Simulation summary

Sr₂Pt₃NiAl₄ in C222 by r²SCAN -> unit-cell edge length a 6.167 Å, b 6.184 Å, length of lattice vector c 10.13 Å